Within r2SCAN, Pd3Sb [Pm-3m] is found to have an incompressibility of 160 GPa. cubic BaSrAgSb [F-43m, cubic] was studied in PET-MAD-S 1.6 (machine-learned potential) (remark: without LO-TO splitting), where its highest optical phonon frequency at Γ equals 102 cm⁻¹. orthorhombic MoP2 (molybdenum diphosphide) [Cmc2_1, orthorhombic] (biaxially strained by +1.6% in the (001) plane) was studied in PBEsol, where its average volume per atom equals 15 Å³ per atom. rhombohedral MnTiH6 [R-3m, rhombohedral] was studied in PBEsol, where its ΔEf equals 0.0 eV/atom.